Pb₆CdSTe₆ (space group R3m, No. 160) | HISS+SOC (remark: doubtful: this method may have relaxed the cell to another structure than the given one) | computed energy gap 0.73 eV
Ba4SSe3 (space group R-3m) | B3PW91 | computed energy gap 3.31 eV
GaAl2N2Sb (space group P21), on the lattice of GaAl2N2As | DFT-HSE06 | computed energy gap 1.50 eV
NiPd₃Si₈ (space group Pm3̄m, No. 221) | HSEsol | computed energy gap 0.00 eV